Computed values

HSE06@PBE gives tetragonal Mg4NPCl2 in I-4m2 a calculated electronic band gap of 2.60 eV.